Rh$_{7}$Ir$_{4}$Pt in No. 2 by DFT-r2SCAN => states at the Fermi level 1.08 per eV per atom
MnF3 in P42/mnm by r²SCAN+U => energy above hull 45 meV/atom, density 3.66 g/cm³ [experimental value: MnF3 (triclinic, distorted rhombohedral, P-1): density 3.66 g/cm³ (powder, X-ray diffraction)]